Calculated properties

r2SCAN meta-GGA predicts that AlNiAsSe (No. 160) (remark: without LO-TO splitting) has a top zone-centre optical mode of 365 cm⁻¹.
HSEsol gives Cu2Gd (No. 74) a calculated energy gap of 0.00 eV.